crystal & symmetry & theory & vacuum work function [eV] \\
\hline
Heusler InZrAu$_2$(211) surface & - & r2SCAN & 4.12 \\
YbB$_2$(11$\bar{2}$0) surface & P6/mmm & PBE & 2.78 \\